Within r2SCAN+D3(BJ), CuGaCl4 in P2/m is found to have a calculated smallest direct gap of 0.894 eV.
Within HSE06@PBE, β-NaS in P63/mmc ((11-20) in-plane biaxial strain of -1.5%) is found to have a calculated smallest direct gap of 2.368 eV.
zinc-blende ZrC was studied in PBE, where its calculated smallest direct gap equals 0.529 eV.
Within HSE06@PBE, AsF5 in I4/m ((001) in-plane biaxial strain of +1%) is found to have a calculated smallest direct gap of 5.891 eV.